First-principles data

compound & symmetry & system & method & near-Fermi-level density of states (DOS, window half-width ≈ 0.4 eV) [states/eV per atom] \\
\hline
trigonal zirconium diboride & P-3m1 & Mo_{Zr} defect, 1-in-18 replacement & PBEsol & 0.154 \\